Simulation summary

Task: estimate the r2SCAN result for corundum-type vanadium sesquioxide (R$\bar{3}$c).
Answer: weighted surface energy of the Wulff shape 1.48 J m⁻², largest {hkl} Wulff area fraction 40 %, Wulff shape flatness 1, particle elongation (Gibbs–Wulff construction) 1.02, equilibrium morphology sphericity 0.95 and formation energy at a particle size of 5 nm -2.537 eV atom⁻¹

Task: estimate the r2SCAN result for Na2Ba3Bi2Zn2Zr2O7 (I4/mmm).
Answer: weighted surface energy of the Wulff shape 0.53 J m⁻², largest {hkl} Wulff area fraction 47 %, Wulff shape flatness 1.84, particle elongation (Gibbs–Wulff construction) 1, equilibrium morphology sphericity 0.84 and formation energy at a particle size of 5 nm -2.286 eV atom⁻¹

Task: estimate the r2SCAN result for pure-silica chabazite (SiO$_{2}$).
Answer: weighted surface energy of the Wulff shape 0.91 J m⁻², largest {hkl} Wulff area fraction 41 %, Wulff shape flatness 1.44, particle elongation (Gibbs–Wulff construction) 1, equilibrium morphology sphericity 0.90 and formation energy at a particle size of 5 nm -2.833 eV atom⁻¹
Experimentally, SiO2 (amorphous, fused silica) has a mean surface energy of 0.3 J/m² (approximate, solid-vapour).

Task: estimate the r2SCAN result for Hf$_{2}$Te (C2/m).
Answer: weighted surface energy of the Wulff shape 0.52 J m⁻², largest {hkl} Wulff area fraction 50 %, Wulff shape flatness 2.86, particle elongation (Gibbs–Wulff construction) 1.44, equilibrium morphology sphericity 0.67 and formation energy at a particle size of 5 nm -0.402 eV atom⁻¹

Task: estimate the r2SCAN+rVV10 result for cadmium sulfide (CdS) (C2/m).
Answer: weighted surface energy of the Wulff shape 0.46 J m⁻², largest {hkl} Wulff area fraction 30 %, Wulff shape flatness 1.11, particle elongation (Gibbs–Wulff construction) 1.16, equilibrium morphology sphericity 0.90 and formation energy at a particle size of 5 nm -0.634 eV atom⁻¹

Q: What does r2SCAN+rVV10 give for AlRbSe$_{2}$ (C2/c)?
A: The weighted surface energy of the Wulff shape is 0.26 J m⁻², the largest {hkl} Wulff area fraction is 43 %, the Wulff shape flatness is 1.09, the particle elongation (Gibbs–Wulff construction) is 3.04, the equilibrium morphology sphericity is 0.79 and the formation energy at a particle size of 5 nm is -1.261 eV atom⁻¹.

Task: estimate the r2SCAN result for Cu$_{2}$BaO$_{4}$ (P4/mnc).
Answer: weighted surface energy of the Wulff shape 0.53 J m⁻², largest {hkl} Wulff area fraction 84 %, Wulff shape flatness 1, particle elongation (Gibbs–Wulff construction) 3.24, equilibrium morphology sphericity 0.74 and formation energy at a particle size of 5 nm -1.304 eV atom⁻¹

Task: estimate the r2SCAN result for HfTl$_{2}$O$_{3}$ (P2$_{1}$/m).
Answer: weighted surface energy of the Wulff shape 0.25 J m⁻², largest {hkl} Wulff area fraction 39 %, Wulff shape flatness 1.04, particle elongation (Gibbs–Wulff construction) 2.5, equilibrium morphology sphericity 0.78 and formation energy at a particle size of 5 nm -2.120 eV atom⁻¹

Task: estimate the r2SCAN result for Ir$_{10}$Sc$_{2}$NaCsGe$_{4}$ (P4/mmm).
Answer: weighted surface energy of the Wulff shape 0.72 J m⁻², largest {hkl} Wulff area fraction 69 %, Wulff shape flatness 4.32, particle elongation (Gibbs–Wulff construction) 1, equilibrium morphology sphericity 0.66 and formation energy at a particle size of 5 nm -0.273 eV atom⁻¹

Task: estimate the r2SCAN result for yttrium carbodiimide (Y$_{2}$(CN$_{2}$)$_{3}$) (R$\bar{3}$c).
Answer: weighted surface energy of the Wulff shape 0.56 J m⁻², largest {hkl} Wulff area fraction 93 %, Wulff shape flatness 1, particle elongation (Gibbs–Wulff construction) 1.72, equilibrium morphology sphericity 0.79 and formation energy at a particle size of 5 nm -0.842 eV atom⁻¹

Task: estimate the r2SCAN+rVV10 result for K3Rh9In3Sn8 (P-6m2).
Answer: weighted surface energy of the Wulff shape 0.36 J m⁻², largest {hkl} Wulff area fraction 77 %, Wulff shape flatness 6.1, particle elongation (Gibbs–Wulff construction) 1, equilibrium morphology sphericity 0.56 and formation energy at a particle size of 5 nm -0.290 eV atom⁻¹

Q: What does PBEsol give for Ti$_{19}$Ge$_{4}$N$_{16}$ (R$\bar{3}$m)?
A: The weighted surface energy of the Wulff shape is 1.71 J m⁻², the largest {hkl} Wulff area fraction is 43 %, the Wulff shape flatness is 1.98, the particle elongation (Gibbs–Wulff construction) is 1, the equilibrium morphology sphericity is 0.85 and the formation energy at a particle size of 5 nm is -1.527 eV atom⁻¹.

Q: What does r2SCAN give for LuLaTeO$_{6}$ (P2$_{1}$2$_{1}$2$_{1}$)?
A: The weighted surface energy of the Wulff shape is 1.13 J m⁻², the largest {hkl} Wulff area fraction is 41 %, the Wulff shape flatness is 1, the particle elongation (Gibbs–Wulff construction) is 1.04, the equilibrium morphology sphericity is 0.94 and the formation energy at a particle size of 5 nm is -2.628 eV atom⁻¹.

Task: estimate the r2SCAN result for HfGdKO$_{4}$ (P$\bar{4}$2$_{1}$m).
Answer: weighted surface energy of the Wulff shape 0.60 J m⁻², largest {hkl} Wulff area fraction 63 %, Wulff shape flatness 3.47, particle elongation (Gibbs–Wulff construction) 1, equilibrium morphology sphericity 0.71 and formation energy at a particle size of 5 nm -3.242 eV atom⁻¹

Q: What does r2SCAN give for Ru$_{2}$BaP$_{2}$ (I4/mmm) (face: (0 0 1))?
A: The weighted surface energy of the Wulff shape is 1.22 J m⁻², the largest {hkl} Wulff area fraction is 32 %, the Wulff shape flatness is 1.84, the particle elongation (Gibbs–Wulff construction) is 1, the equilibrium morphology sphericity is 0.89 and the formation energy at a particle size of 5 nm is -0.878 eV atom⁻¹.

Task: estimate the r2SCAN result for Ti$_{2}$Gd$_{2}$O$_{5}$Se$_{2}$ (I4/mmm).
Answer: weighted surface energy of the Wulff shape 0.31 J m⁻², largest {hkl} Wulff area fraction 79 %, Wulff shape flatness 6.72, particle elongation (Gibbs–Wulff construction) 1, equilibrium morphology sphericity 0.54 and formation energy at a particle size of 5 nm -3.010 eV atom⁻¹